Q: What does r²SCAN give for cubic perovskite CaCoH$_3$ (no spin)?
A: The D$_{calc}$ is 4.05 g/cm^3, the atomization energy per atom is 3.18 eV atom⁻¹ and the DOS(E$_F$) is 0.283 per eV per atom.

Q: What does r²SCAN give for AlB2-type B$_2$Gd?
A: The D$_{calc}$ is 7.96 g/cm^3, the atomization energy per atom is 5.99 eV atom⁻¹ and the DOS(E$_F$) is 0.42 per eV per atom.
In experiments on B2Gd (P6/mmm), the density is 7.92 g/cm³ (hexagonal, theoretical density).

Q: What does r²SCAN give for BeCu$_2$SiTe$_4$ [I$\bar{4}$]?
A: The D$_{calc}$ is 5.60 g/cm^3 and the atomization energy per atom is 3.37 eV atom⁻¹.

Q: What does r²SCAN give for O$_5$PbTi$_2$ [Ima2]?
A: The D$_{calc}$ is 6.14 g/cm^3, the energy relative to the most stable decomposition products is 81 meV atom⁻¹ and the atomization energy per atom is 6.06 eV atom⁻¹.